Relaxed structures from a DFT study of the Σ5 (670)/(9-20)[001] asymmetric tilt grain boundary in fcc Rh

They can include metastable forms and reference structures, such as a clean host or a free molecule. Learned potentials proposed many of the starting structures, and made any amorphous part.

One form of the boundary (Rh139), relaxed in r2SCAN:
139
Lattice="3.8006 0 0 1.9003 17.52 0.0012 -1.9003 3.1034 29.4069" pbc="T T T"
Rh 0 0 0
Rh 1.9 14.839 0.208
Rh 1.9 12.155 0.374
Rh 1.9 9.478 0.613
Rh 1.9 6.805 0.826
Rh 1.9 4.13 1.052
Rh 1.9 1.448 1.263
Rh 3.801 16.287 1.408
Rh 3.801 13.6 1.617
Rh 3.801 10.916 1.839
Rh 3.801 8.245 2.069
Rh 3.801 5.572 2.304
Rh 3.801 2.892 2.467
Rh 1.9 17.721 2.671
Rh 1.9 15.035 2.871
Rh 1.9 12.338 3.031
Rh 1.9 9.68 3.313
Rh 1.9 7.022 3.506
Rh 1.9 4.344 3.736
Rh 1.9 1.65 3.933
Rh 3.801 16.469 4.071
Rh 3.801 13.798 4.294
Rh 3.801 11.093 4.546
Rh 3.801 8.457 4.795
Rh 3.801 5.788 4.992
Rh 0 3.086 5.13
Rh 1.9 17.929 5.347
Rh 1.9 12.645 5.579
Rh 1.9 15.215 5.596
Rh 1.9 9.837 6.001
Rh 1.9 7.192 6.164
Rh 1.9 4.578 6.433
Rh 3.801 16.752 6.616
Rh 1.9 1.811 6.67
Rh 3.801 13.785 7.062
Rh 0 3.403 7.645
Rh 1.9 11.683 7.774
Rh 3.801 6.056 7.854
Rh 3.801 9.813 7.954
Rh 1.9 17.853 8.111
Rh 1.9 7.934 8.485
Rh 3.801 15.779 8.794
Rh 1.9 13.985 9.021
Rh 1.9 4.35 9.161
Rh 3.801 12.087 9.473
Rh 0 2.351 9.801
Rh 1.9 10.167 9.868
Rh 3.801 18.085 10.048
Rh 3.801 8.334 10.226
Rh 1.9 16.206 10.522
Rh 1.9 6.496 10.639
Rh 3.801 14.296 10.944
Rh 0 4.68 11.025
Rh 1.9 12.47 11.303
Rh 1.9 2.796 11.536
Rh 3.801 10.611 11.716
Rh 1.9 18.431 11.975
Rh 1.9 8.748 12.117
Rh 3.801 16.593 12.339
Rh 0 6.913 12.499
Rh 1.9 14.732 12.773
Rh 1.9 5.067 12.919
Rh 3.801 12.862 13.194
Rh 0 3.214 13.331
Rh 1.9 11.035 13.57
Rh 3.801 18.852 13.801
Rh 0 9.188 13.965
Rh 1.9 16.991 14.221
Rh 1.9 7.319 14.358
Rh 3.801 15.155 14.614
Rh 0 5.47 14.792
Rh 1.9 13.307 15.049
Rh 1.9 3.634 15.186
Rh 3.801 11.437 15.442
Rh 0 1.773 15.605
Rh 1.9 9.59 15.837
Rh 3.801 17.411 16.076
Rh 0 7.763 16.212
Rh 1.9 15.558 16.488
Rh 1.9 5.894 16.633
Rh 3.801 13.712 16.907
Rh 0 4.032 17.067
Rh 1.9 11.877 17.289
Rh 1.9 2.194 17.431
Rh 0 10.014 17.691
Rh 1.9 17.829 17.871
Rh 1.9 8.156 18.103
Rh 3.801 15.945 18.382
Rh 0 6.329 18.462
Rh 1.9 14.13 18.768
Rh 1.9 4.42 18.885
Rh 0 12.291 19.181
Rh 0 2.541 19.358
Rh 1.9 10.458 19.539
Rh 3.801 18.275 19.605
Rh 0 8.538 19.934
Rh 1.9 16.275 20.245
Rh 1.9 6.641 20.385
Rh 0 4.846 20.613
Rh 1.9 12.691 20.922
Rh 1.9 2.772 21.296
Rh 0 10.812 21.453
Rh 1.9 8.942 21.633
Rh 0 14.57 21.553
Rh 3.801 17.223 21.761
Rh 0 6.84 22.345
Rh 1.9 18.814 22.736
Rh 0 3.873 22.791
Rh 1.9 16.047 22.973
Rh 1.9 13.433 23.243
Rh 1.9 10.788 23.406
Rh 1.9 5.411 23.811
Rh 1.9 7.98 23.827
Rh 1.9 2.696 24.06
Rh 3.801 17.539 24.277
Rh 0 14.837 24.415
Rh 0 12.168 24.612
Rh 0 9.533 24.86
Rh 0 6.827 25.113
Rh 0 4.157 25.336
Rh 1.9 18.975 25.473
Rh 1.9 16.281 25.67
Rh 1.9 13.604 25.9
Rh 1.9 10.946 26.094
Rh 1.9 8.288 26.375
Rh 1.9 5.59 26.536
Rh 1.9 2.904 26.735
Rh 0 17.734 26.94
Rh 0 15.053 27.103
Rh 0 12.38 27.338
Rh 0 9.71 27.568
Rh 0 7.026 27.789
Rh 0 4.339 27.998
Rh 1.9 19.177 28.143
Rh 1.9 16.496 28.354
Rh 1.9 13.82 28.581
Rh 1.9 11.147 28.793
Rh 1.9 8.47 29.033
Rh 1.9 5.786 29.198

One form of the boundary (Rh139), relaxed in r2SCAN:
139
Lattice="3.8006 0 0 1.9003 17.52 0.0059 0 -7.5576 29.3804" pbc="T T T"
Rh 2.85 6.081 0.228
Rh 2.85 3.403 0.426
Rh 2.85 0.729 0.631
Rh 4.751 15.566 0.815
Rh 4.751 12.876 0.989
Rh 4.751 10.198 1.238
Rh 0.95 7.524 1.436
Rh 0.95 4.85 1.684
Rh 0.95 2.171 1.883
Rh 0.95 -0.511 2.035
Rh 2.85 14.321 2.233
Rh 2.85 11.636 2.444
Rh 2.85 8.958 2.675
Rh 2.85 6.288 2.91
Rh 2.85 3.615 3.098
Rh 2.85 0.929 3.303
Rh 4.751 15.759 3.487
Rh 4.751 13.055 3.64
Rh 4.751 10.391 3.931
Rh 4.751 7.737 4.11
Rh 0.95 5.071 4.375
Rh 0.95 2.384 4.573
Rh 0.95 -0.328 4.691
Rh 2.85 14.519 4.904
Rh 2.85 11.817 5.147
Rh 2.85 9.174 5.404
Rh 2.85 6.517 5.621
Rh 2.85 3.826 5.77
Rh 2.85 1.133 5.979
Rh 2.85 -1.589 6.202
Rh 4.751 13.363 6.186
Rh 4.751 10.566 6.599
Rh 4.751 7.916 6.762
Rh 0.95 5.362 7.132
Rh 0.95 -0.058 7.233
Rh 0.95 2.525 7.314
Rh 2.85 14.47 7.674
Rh 2.85 4.114 8.263
Rh 4.751 12.39 8.377
Rh 2.85 10.529 8.538
Rh 2.85 0.983 8.741
Rh 4.751 8.641 9.036
Rh 2.85 6.654 9.132
Rh 0.95 -1.068 9.404
Rh 4.751 14.667 9.64
Rh 0.95 4.826 9.839
Rh 2.85 12.764 10.076
Rh 2.85 2.97 10.424
Rh 4.751 10.844 10.455
Rh 0.95 1.207 10.683
Rh 2.85 8.986 10.787
Rh 2.85 -0.65 11.148
Rh 4.751 7.119 11.161
Rh 0.95 -2.552 11.555
Rh 2.85 5.299 11.659
Rh 4.751 13.136 11.908
Rh 0.95 3.434 12.177
Rh 2.85 11.27 12.293
Rh 2.85 1.566 12.619
Rh 4.751 9.378 12.671
Rh 0.95 -0.265 12.978
Rh 2.85 7.549 13.075
Rh 2.85 -2.117 13.378
Rh 4.751 5.715 13.525
Rh 2.85 13.524 13.786
Rh 2.85 3.863 13.981
Rh 4.751 11.674 14.148
Rh 0.95 2.002 14.449
Rh 2.85 9.832 14.511
Rh 2.85 0.14 14.872
Rh 4.751 7.97 14.934
Rh 0.95 -1.702 15.235
Rh 2.85 6.109 15.402
Rh 2.85 -3.551 15.597
Rh 0.95 4.258 15.858
Rh 2.85 12.089 16.005
Rh 2.85 2.424 16.308
Rh 4.751 10.238 16.405
Rh 0.95 0.595 16.712
Rh 2.85 8.406 16.764
Rh 2.85 -1.298 17.089
Rh 4.751 6.538 17.206
Rh 0.95 -3.164 17.475
Rh 2.85 4.674 17.724
Rh 4.751 12.524 17.828
Rh 0.95 2.854 18.222
Rh 2.85 10.622 18.235
Rh 2.85 0.986 18.596
Rh 4.751 8.765 18.7
Rh 0.95 -0.871 18.928
Rh 2.85 7.002 18.959
Rh 2.85 -2.791 19.307
Rh 4.751 5.147 19.544
Rh 0.95 -4.695 19.742
Rh 4.751 11.04 19.979
Rh 0.95 1.332 20.347
Rh 2.85 3.318 20.251
Rh 2.85 8.99 20.642
Rh 2.85 -0.556 20.845
Rh 0.95 -2.418 21.006
Rh 2.85 5.859 21.12
Rh 2.85 -4.498 21.709
Rh 4.751 7.448 22.069
Rh 4.751 10.031 22.15
Rh 4.751 4.611 22.251
Rh 0.95 2.057 22.621
Rh 0.95 -0.594 22.783
Rh 0.95 -5.958 23.175
Rh 0.95 -3.391 23.197
Rh 2.85 8.839 23.404
Rh 2.85 6.146 23.613
Rh 2.85 3.455 23.762
Rh 2.85 0.798 23.979
Rh 2.85 -1.845 24.236
Rh 2.85 -4.547 24.479
Rh 4.751 10.301 24.691
Rh 4.751 7.588 24.81
Rh 4.751 4.901 25.008
Rh 0.95 2.235 25.273
Rh 0.95 -0.419 25.451
Rh 0.95 -3.083 25.743
Rh 0.95 -5.786 25.896
Rh 2.85 9.043 26.08
Rh 2.85 6.357 26.284
Rh 2.85 3.684 26.473
Rh 2.85 1.014 26.708
Rh 2.85 -1.663 26.939
Rh 2.85 -4.349 27.15
Rh 4.751 10.484 27.348
Rh 4.751 7.801 27.5
Rh 4.751 5.122 27.698
Rh 4.751 2.448 27.947
Rh 0.95 -0.226 28.145
Rh 0.95 -2.904 28.394
Rh 0.95 -5.593 28.568
Rh 2.85 9.243 28.752
Rh 2.85 6.569 28.957
Rh 2.85 3.891 29.155
Rh 2.85 1.202 29.38

One form of the boundary (Rh139), relaxed in r2SCAN:
139
Lattice="3.8006 0 0 1.9003 17.52 0.0029 0 -8.6888 29.321" pbc="T T T"
Rh 0.95 8.76 0
Rh 0.95 6.059 0.21
Rh 0.95 3.387 0.372
Rh 0.95 0.721 0.648
Rh 2.85 15.575 0.828
Rh 2.85 12.898 1.017
Rh 2.85 10.206 1.229
Rh 2.85 7.511 1.405
Rh 2.85 4.827 1.655
Rh 2.85 2.151 1.87
Rh 2.85 -0.52 2.042
Rh 4.751 14.355 2.317
Rh 4.751 11.663 2.445
Rh 4.751 8.937 2.643
Rh 0.95 6.258 2.881
Rh 0.95 3.586 3.054
Rh 0.95 0.939 3.341
Rh 2.85 15.791 3.578
Rh 2.85 13.104 3.671
Rh 2.85 10.384 3.859
Rh 2.85 7.712 4.063
Rh 2.85 5.07 4.331
Rh 2.85 2.39 4.61
Rh 2.85 -0.273 4.675
Rh 4.751 11.784 5.107
Rh 4.751 14.645 5.193
Rh 4.751 9.13 5.308
Rh 0.95 6.501 5.611
Rh 0.95 3.89 5.667
Rh 2.85 13.161 6.188
Rh 0.95 1.394 6.315
Rh 2.85 10.441 6.46
Rh 2.85 7.887 6.707
Rh 2.85 -0.257 7.072
Rh 2.85 5.345 7.2
Rh 0.95 -2.084 7.272
Rh 4.751 13.59 7.845
Rh 0.95 3.814 8.097
Rh 2.85 2.002 8.287
Rh 4.751 9.862 8.345
Rh 2.85 11.816 8.404
Rh 0.95 0.175 8.774
Rh 2.85 8.044 9.08
Rh 2.85 -1.676 9.23
Rh 4.751 6.148 9.244
Rh 2.85 14.055 9.676
Rh 2.85 4.289 9.772
Rh 4.751 12.158 10.098
Rh 0.95 2.42 10.246
Rh 2.85 10.255 10.445
Rh 2.85 0.598 10.63
Rh 4.751 8.421 10.804
Rh 0.95 -1.227 11.08
Rh 2.85 6.56 11.211
Rh 2.85 -3.094 11.516
Rh 0.95 4.722 11.625
Rh 2.85 12.56 11.896
Rh 2.85 2.873 12.078
Rh 4.751 10.691 12.301
Rh 0.95 1.029 12.519
Rh 2.85 8.822 12.693
Rh 2.85 -0.815 12.914
Rh 4.751 6.973 13.089
Rh 0.95 -2.677 13.338
Rh 2.85 5.137 13.516
Rh 4.751 12.969 13.752
Rh 0.95 3.298 13.931
Rh 2.85 11.101 14.135
Rh 2.85 1.451 14.366
Rh 4.751 9.244 14.547
Rh 0.95 -0.408 14.776
Rh 2.85 7.385 14.957
Rh 2.85 -2.265 15.187
Rh 4.751 5.538 15.392
Rh 0.95 -4.133 15.571
Rh 2.85 3.699 15.807
Rh 4.751 11.513 15.984
Rh 0.95 1.863 16.233
Rh 2.85 9.651 16.408
Rh 2.85 0.014 16.629
Rh 4.751 7.807 16.803
Rh 0.95 -1.855 17.021
Rh 2.85 5.963 17.244
Rh 2.85 -3.724 17.426
Rh 4.751 4.114 17.698
Rh 2.85 11.93 17.806
Rh 2.85 2.276 18.112
Rh 4.751 10.063 18.243
Rh 0.95 0.415 18.519
Rh 2.85 8.238 18.692
Rh 2.85 -1.419 18.878
Rh 4.751 6.416 19.076
Rh 0.95 -3.322 19.225
Rh 2.85 -5.219 19.647
Rh 2.85 4.547 19.55
Rh 0.95 2.688 20.078
Rh 2.85 10.512 20.092
Rh 2.85 0.792 20.243
Rh 4.751 8.661 20.548
Rh 2.85 -2.98 20.919
Rh 0.95 -1.026 20.977
Rh 2.85 6.834 21.035
Rh 4.751 5.022 21.225
Rh 0.95 -4.754 21.478
Rh 2.85 3.491 22.122
Rh 4.751 10.92 22.05
Rh 2.85 9.093 22.25
Rh 2.85 0.949 22.616
Rh 2.85 -1.605 22.863
Rh 4.751 7.442 23.007
Rh 2.85 -4.325 23.135
Rh 4.751 2.335 23.711
Rh 4.751 4.946 23.655
Rh 0.95 -0.294 24.014
Rh 0.95 -5.809 24.13
Rh 0.95 -2.948 24.215
Rh 2.85 9.109 24.648
Rh 2.85 6.446 24.712
Rh 2.85 3.766 24.991
Rh 2.85 1.124 25.26
Rh 2.85 -1.548 25.464
Rh 2.85 -6.955 25.745
Rh 2.85 -4.268 25.651
Rh 4.751 7.898 25.982
Rh 4.751 5.25 26.269
Rh 4.751 2.578 26.441
Rh 0.95 -0.101 26.68
Rh 0.95 -2.826 26.877
Rh 0.95 -5.519 27.005
Rh 2.85 9.356 27.281
Rh 2.85 6.685 27.452
Rh 2.85 4.009 27.668
Rh 2.85 1.325 27.918
Rh 2.85 -1.37 28.094
Rh 2.85 -4.062 28.306
Rh 2.85 -6.739 28.494
Rh 4.751 8.115 28.674
Rh 4.751 5.449 28.95
Rh 4.751 2.777 29.112
